Computed values

Zr2PdAu3Al2 in P3m1, trigonal; HSE; formation enthalpy -0.72 eV/atom